DFT results

| formula | space group | case | functional | remark | vacuum work function [eV] | experimental value |
|---|---|---|---|---|---|---|
| orthorhombic Nb₂S₅(010) surface | Pmmn | 22.6 Å thick layer | LDA | - | 5.6 | - |
| orthorhombic Pt₂GeSi(010) surface | Pmc2₁ | 18.3 Å thick layer | PBE | - | 4.6 | - |
| orthorhombic ScTaRu₂Si₂(100) surface | Pmn2₁ | 6.0 Å thick layer | PBE | - | 4.4 | - |
| trigonal TaMoN₂(112̄0) surface | P3m1 | 9.2 Å thick layer | r2SCAN | - | 3.7 | - |
| tetragonal ZrLi(100) surface | P4/nmm | 7.5 Å thick layer | r2SCAN | - | 3.0 | - |
| monoclinic CoNiAl₂(001) surface | P2₁ | 9.1 Å thick layer | r2SCAN | - | 4.5 | - |
| tetragonal HfTi₄N₅(001) surface | I4/m | 6.5 Å thick layer | PBEsol | - | 2.8 | - |
| fcc copper(110) surface | - | 7.6 Å thick layer | rSCAN | - | 4.6 | work function = 4.48 eV (fcc, single crystal, (110) face, photoemission) |
| monoclinic Ir₄Pd(100) surface | C2/m | 4.0 Å thick layer | PBE | - | 5.2 | - |
| Te | - | (0001) film, about 8 Å thick, with S for the outermost Te | HSE06 | doubtful: this k-mesh is coarse for a metal | 5.0 | - |
| MoP | P-6m2 | (11-20) surface, 9.7 Å film | PBE | - | 4.6 | - |
| hexagonal TaNbC₂(112̄0) surface | P6̄m2 | 7.6 Å thick layer | PBE | - | 3.4 | - |
| NaTl-type LiCd(111) surface | Fd3̄m | 7.8 Å thick layer | PBE | - | 3.0 | - |
| orthorhombic Ca₂SnGe(010) surface | Amm2 | 7.1 Å thick layer | optB88-vdW | doubtful | 3.0 | - |
| NiAgCu2 | P21/m | (010) surface, 6.6 Å film | PBE | - | 4.1 | - |
| WMoSi₄ | - | thin (100)-oriented layer, t_film ≈ 8 Å, surface ∥ parent {001}_tet, Ge replacing the outermost Si | LDA | - | 4.7 | - |